[DFT (PBEsol)] Ta3Nb3C4 (P3m1): V/N = 13 Å3/atom
[PET-MAD-S 1.6 (machine-learned potential)] MoGeC2 (P3m1), ε_[0001] = +3%, uniaxial: V/N = 13 Å3/atom